* Sr6HfO8 (Fm-3m, #225): r²SCAN volume per atom 17 A^3/atom
* Ni6GaAs (P4/mmm, #123), wavelength: 1240, thickness: 10: r²SCAN b* 7, CIELAB chroma 7, solar-weighted absorptance of a planar surface 34 %, luminous transmittance in daylight (10 nm film) 20 %, spectral width of the hyperbolic region 0.00 eV, 1240 nm reflectivity contrast between light polarizations 1 points
* MgNiSi2O6 (C2/c, #15): r²SCAN+U lowest zone-center optical phonon frequency 161 cm-1
* Gd3As2Te (P-3m1, #164): Boltzmann equation in r²SCAN (remark: without scattering by electrons or spins; metallic, and in good metals electrons carry most of the heat; the lattice part leaves out scattering by electrons, so may be too high) highest-to-lowest directional ratio of lattice thermal conductivity κl at 300 K obtained by solving the BTE with r2SCAN force constants 1.08, minimum over directions of the lattice thermal conductivity κl at 300 K from r2SCAN Boltzmann transport 11.05 W m-1 K-1, r2SCAN direction-averaged lattice thermal conductivity κL at 300 K 11.6 W m-1 K-1
* LaPdSi2 (Cmcm, #63): r²SCAN with the coupling to phonons r2SCAN electronic specific heat coefficient γ, including any spin-orbit correction 4.81 mJ/(mol K²)
* Sc4GeS3 (I4/mmm, #139): r²SCAN with the coupling to phonons r2SCAN electronic specific heat coefficient γ, including any spin-orbit correction 9.09 mJ/(mol K²)
* SrTa8O14 (Pbam, #55): Boltzmann equation in r²SCAN r2SCAN coherence fraction κC/(κP + κC) at 300 K 7.10 %, highest-to-lowest directional ratio of lattice thermal conductivity κl at 300 K obtained by solving the BTE with r2SCAN force constants 1.51, minimum over directions of the lattice thermal conductivity κl at 300 K from r2SCAN Boltzmann transport 4.03 W m-1 K-1, r2SCAN average phonon linewidth-to-frequency ratio at 300 K 1.2 %, isotropic average of the lattice thermal conductivity tensor at 300 K (Boltzmann transport, r2SCAN meta-GGA) 5.14 W m-1 K-1
* Zr5Os (C2/m, #12), (100) slab: r²SCAN E_surf 1.6 J/m^2